compound, system, method, remark, adduct-intermediate electronic energy measured from the reactants at infinite separation [kJ mol⁻¹], E_elec of transition state TS2 (Si–O cleavage with 2-fold H transfer) relative to the sum of the isolated reactant energies [kJ mol⁻¹]
"aqueous cleavage of the Si-O bond of SiF-O at a corner of the cube Si8O12, whose other corners bear H (a cluster model of SiO2) by H3PO4", "3 further explicit waters, etchant at 1 mol/L, associative path", ωB97M-V/SMD//B3LYP-D4, this method missed its lab check, -17.1, 14.9